We ran DFT-HSE06 on the (110) surface of TaRuFeAl in F-43m (4.2 Å film) and found that its magnetization M is 0.33 μB per atom.
We ran DFT (LDA) on the (11-20) surface of Hg4ZnSe2Te3 in R3m (8.9 Å film) and found that its EA is 4.44 eV.
We ran PET-OMat-S (machine-learned potential) on the neutral point defect Y_{Al} in Y3FeAl3Sn2 in P-62m (27-atom cell, chemical potentials of the pure elements) and found that its E_f is 0.88 eV.
When the (100) surface of AuAl in Pnma (15.5 Å film) is calculated with rVV10, the work function Φ is 4.50 eV.
When the (11-20) surface plane of RbMoTeO6 in P312 (film thickness 5.3 Å) is calculated with DFT-PBEsol (remark: doubtful: the cell's symmetry or starting geometry may have kept it from a lower structure), the DOS within ~0.2 eV of EF is 0.035 states/eV per atom.
When SrGe2Br6 in C2/m is calculated with rev-vdW-DF2, the mean atomic volume is 32.0 Å³ per atom.
We ran PBEsol+SOC on Cs2K2NiO4 in Cm and found that its magnetization M is 0.22 μB per atom.
We ran MS-B86bl on AuAg5In2 in Pbam and found that its DOS within ~0.4 eV of EF is 0.282 states/eV per atom.
We ran WC on the point defect In_{Pd} in Zr2Pd2Cu2GaAl in P-4m2 (doped with 25% indium) and found that its DOS within ~0.4 eV of EF is 0.337 states/eV per atom.
When the (100) surface plane of Cu4Zn5 in I4/mmm (film thickness 7.9 Å) is calculated with SCAN+rVV10, the work function Φ is 4.19 eV.
When a neutral Sn-on-Mn antisite (site 1 of 2) in MgMn2SnO6 in R3 (40-atom cell) is calculated with DFT-r2SCAN, the net spin magnetization integrated over the cell is 29 μ_B and the highest spin magnetic moment among all atomic sites is 4.139 μ_B.
We ran DFT-PBEsol on a slab model of the (10-10) surface of Sr2LaAg6 (~14 Å thick ({11-20} of the parent hexagonal lattice), outermost Ag replaced by Cu) and found that its work function Φ is 3.07 eV.
We ran rev-vdW-DF2 on TaNbSe8ICl in P1 and found that its mean atomic volume is 25.5 Å³ per atom.
We ran DFT-HSE06 on the point defect Sn_{As} (site 1 of 2) in SrLaAs2O8 in I-4 (1 of 4 replaced) and found that its DOS within ~0.4 eV of EF is 0.545 states/eV per atom.
When the point defect Ni_{Cu} (site 2 of 2) in CuBiO2 in P-1 (1 of 6 replaced) is calculated with DFT-r2SCAN, the ΔE_sub is 0.46 eV.
We ran r2SCAN+rVV10 on MoWSe6 in Amm2 and found that its density ρ is 6.422 g/cm3, its nearest-neighbor distance averaged over all atoms is 2.385 angstrom, its a-axis length is 4.896 angstrom, its b-axis lattice constant is 4.807 angstrom, its unit-cell edge length c is 16.56 angstrom and its mean Mo–neighbor distance (5 nearest neighbors) is 2.468 angstrom.